[DFT-r2SCAN] Nb₂Mo₄IrAl (space group Pm), neutral Ir on the Nb site (Ir_Nb) (site 1 of 2), 32-atom cell: D(E) averaged from about 0.4 eV below to about 0.4 eV above E_F = 0.861 states/eV per atom
[SCAN+rVV10] BiSbAs2 (space group R3m), Te substituting for As (next to 3 Sb), 1 in 14: D(E) averaged from about 0.4 eV below to about 0.4 eV above E_F = 0.275 states/eV per atom
[DFT-r2SCAN] Ta₄Cr₃WN₄ (space group I4mm): D(E) averaged from about 0.4 eV below to about 0.4 eV above E_F = 0.328 states/eV per atom, VRH shear modulus G = 192.1 GPa, Young's modulus E in the Hill approximation = 481.2 GPa, ΔE_mix vs. P4/nmm TaCrN and P4/nmm TaWN = 6.201 meV per atom, VRH Poisson's ratio = 0.252, longitudinal wave speed c_L in a polycrystal = 6.527 km/s
[DFT-r2SCAN] Sr₂RhPd₃In₄ (space group C222), Cd dopant on an In site (Cd_In) (site 2 of 3), 1 in 12: D(E) averaged from about 0.4 eV below to about 0.4 eV above E_F = 0.489 states/eV per atom
[r2SCAN+D3(BJ)] Ba₃CaSn₂O₉ (space group P-3m1), neutral missing O atom (v_O) (next to 1 Ca and 1 Sn), 30-atom cell: D(E) averaged from about 0.4 eV below to about 0.4 eV above E_F = 0.629 states/eV per atom
[DFT-PBEsol] americium(III) oxybromide (AmOBr), 2D slab (remark: doubtful): D(E) averaged from about 0.4 eV below to about 0.4 eV above E_F = 1.437 states/eV per atom, spin polarization P close to the Fermi level = 100 %
[r2SCAN+D3(BJ)+SOC] TiPt₆Sn (space group P4/mmm), neutral missing Ti atom (v_Ti), 32-atom cell: D(E) averaged from about 0.4 eV below to about 0.4 eV above E_F = 0.501 states/eV per atom
[WC] Sr₃Ti₂AlO₉ (space group P-3m1), neutral missing Ti atom (v_Ti), 45-atom cell: D(E) averaged from about 0.4 eV below to about 0.4 eV above E_F = 0.649 states/eV per atom
[r2SCAN+SOC] MgIr₂Sn₂ (space group P2/c), Al dopant on a Sn site (Al_Sn) (4-fold site), 1 in 12: D(E) averaged from about 0.4 eV below to about 0.4 eV above E_F = 0.366 states/eV per atom
[DFT-PBEsol] YSc₂Zn (space group P4/mmm), neutral missing Zn atom (v_Zn), 32-atom cell: D(E) averaged from about 0.4 eV below to about 0.4 eV above E_F = 1.346 states/eV per atom
[DFT-r2SCAN] Ta4ZnC2P (space group P-6m2), Ge substituting for C, 1 in 8: D(E) averaged from about 0.4 eV below to about 0.4 eV above E_F = 0.321 states/eV per atom
[DFT (LDA)] Co₅Ni₃Si₄ (space group Pm): D(E) averaged from about 0.4 eV below to about 0.4 eV above E_F = 0.844 states/eV per atom
[DFT-PBEsol] MgHf₃Pd₄ (space group P4/mmm), neutral N interstitial defect (Nᵢ), 32-atom cell: D(E) averaged from about 0.4 eV below to about 0.4 eV above E_F = 0.753 states/eV per atom
[BEEF-vdW] SrHf3As4 (space group P63/mmc): D(E) averaged from about 0.4 eV below to about 0.4 eV above E_F = 0.362 states/eV per atom
[DFT-HSE06] Ti₁₅FeIn₈N₈ (space group P3m1): D(E) averaged from about 0.4 eV below to about 0.4 eV above E_F = 0.342 states/eV per atom, spin polarization P close to the Fermi level = -1.34 %, maximum spin magnetic moment on a single atom = 3.129 Bohr magnetons
[DFT-HSE06] NbW₅Mo₂ (space group C2/m), neutral Nb on the W site (Nb_W) (next to 2 Nb and 6 W), 24-atom cell: D(E) averaged from about 0.4 eV below to about 0.4 eV above E_F = 0.340 states/eV per atom